[r²SCAN] IrSbTe (space group P2₁/c, monoclinic): density = 10.52 g cm⁻³, average nearest-neighbor distance ⟨d_NN⟩ = 2.638 angstrom, lattice constant a = 6.698 angstrom, unit-cell edge length b = 6.439 angstrom, c-axis lattice parameter = 6.687 angstrom, β (conventional cell) = 104.8 deg; vs measured: IrSbTe (pyrite type, P213): density = 11.2 g/cm³ (298 K, ordered, X-ray density)
[r²SCAN+D3(BJ)] diindium tritelluride (space group Imm2, orthorhombic): density = 5.617 g cm⁻³, average nearest-neighbor distance ⟨d_NN⟩ = 2.769 angstrom, lattice constant a = 4.385 angstrom, unit-cell edge length b = 13.20 angstrom, c-axis lattice parameter = 6.257 angstrom, shortest distance between indium and a neighbouring atom = 2.732 angstrom; vs measured: In2Te3 (sphalerite, F-43m): density = 5.8 g/cm³ (high-temperature form)